Calculations on CaThBi2 [P4/mmm] with r2SCAN meta-GGA yield a total magnetic moment per atom of 0.00 μB/atom. Calculations on Zr3V2MnGe3 [Pmmn] with r2SCAN meta-GGA yield a total magnetic moment per atom of 0.00 μB/atom. With r2SCAN meta-GGA, we obtain for ScAg5 [P-62m] a total magnetic moment per atom of 0.00 μB/atom. Calculations on triclinic Na₂₀Ag₄PbGe₇Se₂₈ [No. 1] with HSEsol yield a total magnetic moment per atom of 0.00 μB/atom. With r2SCAN meta-GGA, we obtain for rhombohedral BaThAs₂ [No. 166] a total magnetic moment per atom of 0.00 μB/atom. With r2SCAN meta-GGA, we obtain for NiAs-type PdSb a total magnetic moment per atom of 0.00 μB/atom. Calculations on orthorhombic CsCuThTe₃ [No. 63] with HSE06 hybrid DFT yield a total magnetic moment per atom of 0.00 μB/atom. With r2SCAN meta-GGA, we obtain for hexagonal PrMgPt [No. 189] (remark: 4f moments left out) a total magnetic moment per atom of 0.00 μB/atom. Calculations on tetragonal CdI₂ [No. 137] with r2SCAN+rVV10 yield a total magnetic moment per atom of 0.00 μB/atom. With r2SCAN meta-GGA, we obtain for tetragonal MgSi₇P₂ [No. 119] a total magnetic moment per atom of 0.00 μB/atom. Calculations on trigonal Zr₃Ta₆C₇ [No. 162] with r2SCAN meta-GGA yield a total magnetic moment per atom of 0.00 μB/atom. Calculations on orthorhombic Li₅InTe₃ [No. 63] with r2SCAN+rVV10 yield a total magnetic moment per atom of 0.00 μB/atom. With r2SCAN meta-GGA, we obtain for monoclinic NaGa₃O₅ [No. 12] a total magnetic moment per atom of 0.00 μB/atom. Calculations on orthorhombic In₃GaSe₃ [No. 58] with HSE06 hybrid DFT yield a total magnetic moment per atom of 0.00 μB/atom. Calculations on InSbO3 [R-3] with rev-vdW-DF2 yield a total magnetic moment per atom of 0.00 μB/atom. Calculations on orthorhombic MgRe₂N₄ [No. 60] with r2SCAN meta-GGA yield a total magnetic moment per atom of 0.00 μB/atom. Calculations on monoclinic Ni₅AuB₄ [No. 12] with DFT (PBEsol) yield a total magnetic moment per atom of 0.00 μB/atom. Calculations on KPtVS4 [P42/mnm] with r2SCAN+rVV10 yield a total magnetic moment per atom of 0.00 μB/atom. Calculations on orthorhombic TiGa₂Al₂ [No. 63] with r2SCAN meta-GGA yield a total magnetic moment per atom of 0.00 μB/atom. With HSE06 hybrid DFT, we obtain for tetragonal Li₂CaGd₄Mg₄Si₄O₁₆F₈ [No. 98] (remark: the magnetic order is undecided) a total magnetic moment per atom of 0.00 μB/atom. With r2SCAN+rVV10, we obtain for hexagonal AlSe [No. 194] a total magnetic moment per atom of 0.00 μB/atom. Calculations on monoclinic Pb₂PdMoO₆ [No. 11] with r2SCAN+rVV10 yield a total magnetic moment per atom of 0.00 μB/atom. Calculations on Ti3Tc23Si3 [R3m] with r2SCAN meta-GGA yield a total magnetic moment per atom of 0.00 μB/atom. With r2SCAN meta-GGA, we obtain for W2N [P63/mmc] a total magnetic moment per atom of 0.00 μB/atom. With r2SCAN+rVV10, we obtain for rhombohedral ordered In₀.₅Ga₀.₅Te [No. 160] a total magnetic moment per atom of 0.00 μB/atom. With r2SCAN meta-GGA, we obtain for cubic YCu₄Au [No. 216] a total magnetic moment per atom of 0.00 μB/atom. Calculations on monoclinic LaY₅W₄Sb₂O₂₄ [No. 3] with DFT (PBEsol) yield a total magnetic moment per atom of 0.00 μB/atom. With r2SCANh, we obtain for trigonal Y₇Sc₄AsN₁₂ [No. 156] a total magnetic moment per atom of 0.00 μB/atom. With HSE06+D3, we obtain for cubic Rb₈PtTe₃ [No. 221] a total magnetic moment per atom of 0.00 μB/atom. Calculations on WTeSe [P63mc] with r2SCAN meta-GGA yield a total magnetic moment per atom of 0.00 μB/atom. With r2SCAN+rVV10, we obtain for tetragonal YSi [No. 141] (remark: the magnetic order is undecided) a total magnetic moment per atom of 0.12 μB/atom. Calculations on Cs2PbHf2O6 [I4/mmm] with r2SCAN meta-GGA yield a total magnetic moment per atom of 0.00 μB/atom.